ZnCdSeTe (P3m1), Bi_Te (site 3 of 3), 1 in 9; LDA (remark: doubtful: the moment doesn't fit the electron count, so bands are partly filled on this k-mesh); computed HOMO-LUMO energy gap ΔEHL 0.000 eV
Al3Ga4Sb7 (R3m), Ga_Sb× (site 7 of 7), 42-atom cell; LDA; computed HOMO-LUMO energy gap ΔEHL 0.000 eV
SnGe6Si (P3m1); mBJ; computed HOMO-LUMO energy gap ΔEHL 0.000 eV
Sn2GeSeTe2 (P3m1), Sn_Se×, 24-atom cell; PBE; computed HOMO-LUMO energy gap ΔEHL 0.000 eV
SnPb4Se5 (R-3m), As_Se (site 2 of 3), 1 in 20; PBEsol; computed HOMO-LUMO energy gap ΔEHL 0.000 eV
TaRb3O8 (I-42m), N_O (site 1 of 2), 1 in 16; HSE06@PBE; computed HOMO-LUMO energy gap ΔEHL 3.224 eV; total magnetic moment per cell 1 μB; max. atomic spin moment ms 0.246 μB
TiGeC2 (P63mc), Ga_Ge, 1 in 8; WC; computed HOMO-LUMO energy gap ΔEHL 0.000 eV
Ge5Si (Cm), H_i×, 30-atom cell; LDA; computed HOMO-LUMO energy gap ΔEHL 0.000 eV
ReSTe (F-43m), As_S, 25% As; revPBE; computed HOMO-LUMO energy gap ΔEHL 0.000 eV
W3MoS4Se4 (Pmm2), neutral W vacancy (site 1 of 3), 24-atom cell; LDA (remark: doubtful: the moment doesn't fit the electron count, so bands are partly filled on this k-mesh); computed HOMO-LUMO energy gap ΔEHL 0.000 eV
GeSSe, S_Se× in a sheet, 36-atom cell; PW91; computed HOMO-LUMO energy gap ΔEHL 0.148 eV
GeSb2Te4 (R3m), Pb_Sb (site 1 of 2), 1 in 8; rev-vdW-DF2; computed HOMO-LUMO energy gap ΔEHL 0.000 eV
Co2GeSi (P21), V_Co× (next to 6 Co, 3 Ge and 4 Si), 32-atom cell; PBE; computed HOMO-LUMO energy gap ΔEHL 0.000 eV
GaIn3N4 (P3m1), Mg_Ga, 1 in 4; PBE; computed HOMO-LUMO energy gap ΔEHL 0.000 eV
AsSb3Se3Te3 (Cm), As_Sb× (site 3 of 3), 30-atom cell; HSE06@PBE; computed HOMO-LUMO energy gap ΔEHL 0.112 eV
BiSb3SeTe5 (Cm), Te_Sb× (site 2 of 3), 30-atom cell; vdW-DF-C09; computed HOMO-LUMO energy gap ΔEHL 0.000 eV
GaIn3N3As (P3m1), V_N× (next to 4 In), 32-atom cell; HSEsol (remark: doubtful: the moment doesn't fit the electron count, so bands are partly filled on this k-mesh); computed HOMO-LUMO energy gap ΔEHL 0.000 eV; total magnetic moment per cell 0.511 μB; max. atomic spin moment ms 0.088 μB
SiGe (R-3m); GFN1-xTB (tight binding); computed HOMO-LUMO energy gap ΔEHL 0.113 eV
tetragonal VLaO4 (I41/amd), N_O, 12.5% N; HSE06; computed HOMO-LUMO energy gap ΔEHL 2.026 eV; total magnetic moment per cell 1 μB; max. atomic spin moment ms 0.576 μB
MgHg3Zn2O6 (P3m1); HSE06; computed HOMO-LUMO energy gap ΔEHL 0.029 eV
Ga3As2Sb (P3m1), Si_As (site 1 of 2), 1 in 8; r2SCAN; computed HOMO-LUMO energy gap ΔEHL 0.000 eV
GeSb2Se4, I_Se (site 4 of 4) in a sheet, 1 in 16; rev-vdW-DF2; computed HOMO-LUMO energy gap ΔEHL 0.000 eV
In4PSb3 (Pmm2), neutral In-on-P antisite, 32-atom cell; r2SCAN; computed HOMO-LUMO energy gap ΔEHL 0.000 eV
Al2CTe (R3m); vdW-DF; computed HOMO-LUMO energy gap ΔEHL 0.133 eV
Al3As2Sb (P3m1), V_Al× (site 3 of 6), 48-atom cell; HSE06; computed HOMO-LUMO energy gap ΔEHL 0.000 eV
beta-GaSe (P63/mmc), Sn substituting for Ga, 1 in 16; PBEsol+D3; computed HOMO-LUMO energy gap ΔEHL 0.000 eV
Ge5Si3 (P3m1), H_i×, 32-atom cell; PBE; computed HOMO-LUMO energy gap ΔEHL 0.000 eV
HgZn2SeTe2 (I-4m2); PBE+D3(BJ); computed HOMO-LUMO energy gap ΔEHL 0.153 eV
InTe (P63/mmc), V_In×, 32-atom cell; LDA; computed HOMO-LUMO energy gap ΔEHL 0.000 eV
CdCaGeP2 (P63mc), Ag_Cd, 1 in 6; PBEsol; computed HOMO-LUMO energy gap ΔEHL 0.000 eV
Re2MoSe4 (P1), Ru_Re (site 2 of 4), 1 in 8; HSE06; computed HOMO-LUMO energy gap ΔEHL 0.743 eV; total magnetic moment per cell 1 μB; max. atomic spin moment ms 0.581 μB
Ga2ZnO4 (I41/amd), Mn_Zn, 1 in 4; HSE03; computed HOMO-LUMO energy gap ΔEHL 2.615 eV; total magnetic moment per cell 5 μB; max. atomic spin moment ms 4.507 μB